Formula	Space group	Functional	Remark	Result
Sc2CaTe4	Imma, #74	r2SCAN+rVV10	-	Pugh's ductility index (B/G) 1.52; longitudinal sound velocity vL 3.98 km/s; shear wave velocity 2.36 km/s; average sound velocity 2.61 km/s; ΘD 248 K; minimum lattice thermal conductivity 0.49 W/mK
SrPt5Ge2	Immm	DFT-r2SCAN	metallic, and in good metals electrons carry most of the heat	Pugh's ductility index (B/G) 2.53; longitudinal sound velocity vL 4.14 km/s; shear wave velocity 2.11 km/s; average sound velocity 2.36 km/s; ΘD 270 K; minimum lattice thermal conductivity 0.68 W/mK
PtGeS	Pca21, #29	DFT-HSE06	-	calculated energy band gap 1.38 eV
Ti10ZnSb5	I422	DFT-r2SCAN	-	B0 125 GPa
Ga8Ca3	Immm, #71	DFT-r2SCAN	-	Ga 4s electron count per atom (filled states) 1.1; occupied Ga 4s band center relative to the Fermi level -6.78 eV; Ga 4p electron count per atom (filled states) 2.5; occupied Ga 4p band center relative to the Fermi level -3.03 eV
Nb7Ta5	Cmmm, #65	DFT-r2SCAN	metallic, and in good metals electrons carry most of the heat	Pugh's ductility index (B/G) 4.44; longitudinal sound velocity vL 4.51 km/s; shear wave velocity 1.88 km/s; average sound velocity 2.12 km/s; ΘD 241 K; minimum lattice thermal conductivity 0.67 W/mK
C7H12AgBrN2O7S	P-1, #2	DFT-HSE06	-	calculated Eg (direct) 3.64 eV; calculated fundamental gap including spin–orbit effects 3.61 eV
TiIn2LiCl6	P-1, #2	r2SCAN+U	-	convex hull distance ΔE_hull 2 meV/atom; theoretical density 3.37 g/cm³
YbCu2Ge2	I4/mmm	DFT-r2SCAN	-	CIE L* 72; CIE 1976 a* coordinate -1; b* (CIELAB color) 4; CIELAB chroma 4
LiPb2InI6	R3	r2SCAN+rVV10	-	⟨q_Bader⟩(Li) 0.91 e; ⟨q_Bader⟩(Pb) 1.02 e; ⟨q_Bader⟩(In) 0.63 e; ⟨q_Bader⟩(I) -0.60 e
IrLi2O4	C2/m, #12	DFT-r2SCAN	-	⟨q_Bader⟩(Li) 0.90 e; ⟨q_Bader⟩(Ir) 2.25 e; ⟨q_Bader⟩(O) -1.01 e
Sn4Ni4Ca3	I-43m, #217	DFT-r2SCAN	-	principal EFG component Vzz at the Ca site -4.34 ×10²¹ V/m²; EFG asymmetry parameter η at the Ca site 0.00; size of the Ca NMR quadrupolar coupling CQ 4.29 MHz; highest-frequency Ca NQR line 0.918 MHz; principal EFG component Vzz at the Ni site -0.96 ×10²¹ V/m²; EFG asymmetry parameter η at the Ni site 0.00